According to r2SCAN+rVV10, the (100) Bi2SeS2 surface in Pnma has a semilocal ionization energy of 5.61 eV and an electron affinity at the semilocal level of 4.17 eV.
According to r2SCAN+U+rVV10, the (010) surface of NiV2O6 in P-1 has a semilocal ionization energy of 7.87 eV and an electron affinity at the semilocal level of 5.70 eV.
At the r2SCAN+rVV10 level, the (010) Nb3Sb5O15 surface in Pnc2 (atoms: as cut) shows a semilocal ionization energy of 7.48 eV and an electron affinity at the semilocal level of 5.48 eV.
At the r2SCAN+rVV10 level, the (0001) InSiSe3 surface in R-3 shows a semilocal ionization energy of 6.03 eV and an electron affinity at the semilocal level of 4.74 eV.
According to r2SCAN+rVV10, the (110) surface of barium telluride BaTe3 in P-421m has a semilocal ionization energy of 3.42 eV and an electron affinity at the semilocal level of 2.32 eV.
According to r2SCAN+rVV10, the (10-14) Ca2Mg(CO3)3 surface in P-3c1 has a semilocal ionization energy of 6.68 eV and an electron affinity at the semilocal level of 1.07 eV.
According to r2SCAN+rVV10, the (11-20) HoAgSeS surface in P3m1 (remark: 4f levels left out) has a semilocal ionization energy of 5.32 eV and an electron affinity at the semilocal level of 3.10 eV.
According to r2SCAN+U+rVV10, the (103) surface of Ca2MnF6 in I4/mmm has a semilocal ionization energy of 6.91 eV and an electron affinity at the semilocal level of 1.69 eV.
At the r2SCAN level, the (100) surface of BaPbTi2O6 in Amm2 (remark: from the mean of two faces 2.4 eV apart) shows a semilocal ionization energy of 4.88 eV and an electron affinity at the semilocal level of 2.61 eV.
According to r2SCAN+rVV10, the (110) zincblende BeS surface (atoms: as cut) has a semilocal ionization energy of 5.80 eV and an electron affinity at the semilocal level of 2.27 eV.
According to r2SCAN+rVV10, the (210) surface of zinc-blende GeSi in F-43m (atoms: as cut, against: water) has a semilocal ionization energy of 5.33 eV, an electron affinity at the semilocal level of 4.61 eV, a band-edge margin for H₂ production at pH 7 with no hybrid-functional correction of -0.58 eV, an energy of the water oxidation level at pH 7 relative to the valence band maximum with a nonhybrid functional of 0.08 eV and a limiting overpotential available for splitting neutral water from non-hybrid DFT of -0.58 eV.
According to r2SCAN+rVV10, the (0001) Al2CS surface in R-3m has a semilocal ionization energy of 5.87 eV and an electron affinity at the semilocal level of 3.09 eV.
According to r2SCAN+rVV10, the (102) Cu2BeGeTe4 surface in I-4 (atoms: as cut) has a semilocal ionization energy of 4.91 eV and an electron affinity at the semilocal level of 4.57 eV.
According to r2SCAN+rVV10, the (001) wolframite InTaO4 surface in P2/c has a semilocal ionization energy of 7.61 eV and an electron affinity at the semilocal level of 3.32 eV.
According to r2SCAN+rVV10, the (102) Cu2ZnSiTe2S2 surface in P1 has a semilocal ionization energy of 5.22 eV and an electron affinity at the semilocal level of 3.67 eV.
According to r2SCAN+rVV10, the (100) KBaBiWO6 surface in F-43m (against: GaAs) (remark: about 1.9 eV more on a face of like energy; a learned potential puts a cut that couldn't be used 0.07 J/m² lower; the crystal distorts in a learned potential) has a semilocal ionization energy of 3.58 eV and an electron affinity at the semilocal level of 1.35 eV.
According to r2SCAN+rVV10, the (11-20) surface of PbHgO2 in R-3m (atoms: as cut, against: Si) has a semilocal ionization energy of 4.70 eV and an electron affinity at the semilocal level of 3.40 eV.
According to r2SCAN+rVV10, the (001) surface of Ga2MoO6 in P42/mnm has a semilocal ionization energy of 5.69 eV and an electron affinity at the semilocal level of 4.70 eV.
According to r2SCAN+rVV10, the (10-10) surface of In2MoO6 in P321 (remark: a learned potential puts a cut that couldn't be used 0.15 J/m² lower) has a semilocal ionization energy of 8.34 eV and an electron affinity at the semilocal level of 5.91 eV.
At the r2SCAN+rVV10 level, the (110) surface of barium strontium titanium oxide Ba2SrTi2O7 in I4/mmm shows a semilocal ionization energy of 5.81 eV and an electron affinity at the semilocal level of 3.44 eV.
At the r2SCAN+rVV10 level, the (010) ZnAlPSe surface in Pmn21 shows a semilocal ionization energy of 5.74 eV and an electron affinity at the semilocal level of 3.38 eV.
According to r2SCAN, the (100) double perovskite Pb2MgTeO6 surface in Fm-3m (remark: the crystal distorts in a learned potential) has a semilocal ionization energy of 6.37 eV and an electron affinity at the semilocal level of 2.86 eV.
According to r2SCAN+rVV10, the (010) Cu2MgGeTe3S surface in Cm (against: water) has a semilocal ionization energy of 5.28 eV and an electron affinity at the semilocal level of 4.64 eV.
At the r2SCAN+rVV10 level, the (10-1) surface of Ho5V2O12 in C2/m (against: Si) (remark: the crystal distorts in a learned potential; 4f levels left out) shows a semilocal ionization energy of 3.67 eV and an electron affinity at the semilocal level of 2.84 eV.
At the r2SCAN+rVV10 level, the (101) Rb2TiBr4F2 surface in I4/mmm (atoms: as cut) shows a semilocal ionization energy of 6.11 eV and an electron affinity at the semilocal level of 4.33 eV.
According to r2SCAN+rVV10, the (101) surface of sodium yttrium oxide Na5YO4 in Pmmn has a semilocal ionization energy of 3.83 eV and an electron affinity at the semilocal level of 0.94 eV.
At the r2SCAN+rVV10 level, the (001) Al2Te2S surface in Pmmn shows a semilocal ionization energy of 5.88 eV and an electron affinity at the semilocal level of 3.83 eV.
According to r2SCAN+rVV10, the (010) surface of strontium zinc arsenide Sr2Zn2As3 in C2/m (against: InP) has a semilocal ionization energy of 3.43 eV and an electron affinity at the semilocal level of 3.08 eV.
According to r2SCAN+rVV10, the (110) CuAlSeS surface in I212121 has a semilocal ionization energy of 5.51 eV and an electron affinity at the semilocal level of 3.59 eV.
According to r2SCAN+rVV10, the (110) Cd4SeS3 surface in P-43m (atoms: as cut) has a semilocal ionization energy of 5.44 eV and an electron affinity at the semilocal level of 4.08 eV.
At the r2SCAN level, the (0001) surface of barium titanium niobium oxide Ba8Ti3Nb4O24 in P-3m1 (remark: the crystal distorts in a learned potential) shows a semilocal ionization energy of 4.80 eV and an electron affinity at the semilocal level of 2.38 eV.
According to r2SCAN+rVV10, the (010) PbCN2 surface in Pnma has a semilocal ionization energy of 5.23 eV and an electron affinity at the semilocal level of 3.26 eV.